{"compound": "gaseous La(allyl)3", "system": "name: tris(allyl)lanthanum", "method": "ωB97M-V//ωB97X-D3(BJ)", "ΔE_relax (cation, neutral geometry → cation geometry) [eV]": -0.54}
{"compound": "gaseous Co(CO)2(NO)(NCMe)", "system": "name: (acetonitrile)dicarbonyl(nitrosyl)cobalt", "method": "ωB97M-V//ωB97X-D3(BJ)", "remark": "spin-contaminated", "ΔE_relax (cation, neutral geometry → cation geometry) [eV]": -0.51}
{"compound": "gaseous TeH(NiPr2)", "system": "name: (diisopropylamido)hydridotellurium", "method": "ωB97M-V//ωB97X-D3(BJ)", "remark": "the ion is at best metastable", "ΔE_relax (cation, neutral geometry → cation geometry) [eV]": -0.94}
{"compound": "gaseous Cr(C2H4)(CO)4", "system": "name: tetracarbonyl(ethylene)chromium", "method": "ωB97M-V//ωB97X-D3(BJ)", "remark": "a ground state's spin is unsure", "ΔE_relax (cation, neutral geometry → cation geometry) [eV]": -0.55}
{"compound": "gaseous Cu(nacnac)(SMe2)", "system": "name: (dimethyl sulfide)(N,N'-dimethyl-2,4-pentanediiminato)copper", "method": "ωB97M-V//ωB97X-D3(BJ)", "ΔE_relax (cation, neutral geometry → cation geometry) [eV]": -0.12}
{"compound": "gaseous Cu(OH)(iPr-amd)", "system": "name: (N,N'-diisopropylacetamidinato)(hydroxo)copper", "method": "ωB97M-V//ωB97X-D3(BJ)", "ΔE_relax (cation, neutral geometry → cation geometry) [eV]": -0.22, "E(anion, rearranged minimum) − E(anion, neutral geometry) [eV]": -1.28}
{"compound": "gaseous PtCpMe3", "system": "name: (cyclopentadienyl)trimethylplatinum", "method": "ωB97M-V//ωB97X-D3(BJ)", "ΔE_relax (cation, neutral geometry → cation geometry) [eV]": -0.31}